Simulation summary

bare Au(111), ordered monolayer of the carboxylic acid C13H23F3O2 (R-COOH → RCOO* + ½ H2, R = 12,12,12-trifluorododecyl), 3.43 molecules per nm², 1 per cell by rev-vdW-DF2 (remark: not checked against measurements; without the herringbone reconstruction) -> reaction energy per molecule (from the uncoated surface and the gas, negative if favourable) -0.69 eV, reaction energy per area (from the uncoated surface and the gas, negative if favourable) -2.4 eV/nm², work function of the uncoated surface 5.46 eV
bare WC(0001), ending in W, ordered monolayer of the thiol C12H26S (R-SH → RS* + ½ H2, R = dodecyl), 3.9 molecules per nm², 2 per cell by optB88-vdW on rev-vdW-DF2 geometries (remark: not checked against measurements) -> reaction energy per molecule (from the uncoated surface and the gas, negative if favourable) -3.79 eV
clean platinum (111) surface, ordered monolayer of the amine C4H11N (R-NH2 → RNH2*, R = butyl), 3.75 molecules per nm², 1 per cell by r2SCAN+rVV10 on rev-vdW-DF2 geometries (remark: not checked against measurements) -> reaction energy per molecule (from the uncoated surface and the gas, negative if favourable) -1.54 eV, work function of the uncoated surface 5.85 eV
bare tetragonal SrTiO3(001), SrO-ended, ordered monolayer of the amine C4H11N (R-NH2 → RNH2*, R = butyl), 3.3 molecules per nm², 1 per cell by BEEF-vdW on rev-vdW-DF2 geometries (remark: not checked against measurements) -> reaction energy per molecule (from the uncoated surface and the gas, negative if favourable) -0.66 eV
bare Ni(111), ordered monolayer of the amine C6H7N (R-NH2 → RNH2*, R = phenyl), 3.21 molecules per nm², 1 per cell by BEEF-vdW on rev-vdW-DF2 geometries (remark: not checked against measurements) -> reaction energy per molecule (from the uncoated surface and the gas, negative if favourable) -0.73 eV, work function of the uncoated surface 5.28 eV
clean rhodium (111) surface, ordered monolayer of the carboxylic acid C7HF5O2 (R-COOH → RCOO* + ½ H2, R = pentafluorophenyl), 3.22 molecules per nm², 2 per cell by optB88-vdW on rev-vdW-DF2 geometries (remark: not checked against measurements) -> reaction energy per molecule (from the uncoated surface and the gas, negative if favourable) -1.55 eV
bare Pd(111), ordered monolayer of the amine C18H39N (R-NH2 → RNH2*, R = octadecyl), 5.09 molecules per nm², 1 per cell by rev-vdW-DF2 (remark: not checked against measurements; r2SCAN+rVV10's magnetism here may be an artefact) -> reaction energy per molecule (from the uncoated surface and the gas, negative if favourable) -2.15 eV, reaction energy per area (from the uncoated surface and the gas, negative if favourable) -10.9 eV/nm², work function of the uncoated surface 5.60 eV
clean silver (111) surface, ordered monolayer of the thiol C6HF5S (R-SH → RS* + ½ H2, R = pentafluorophenyl), 2.78 molecules per nm², 1 per cell by optB88-vdW on rev-vdW-DF2 geometries (remark: not checked against measurements; without the metal adatoms that real thiolates bind) -> reaction energy per molecule (from the uncoated surface and the gas, negative if favourable) -1.21 eV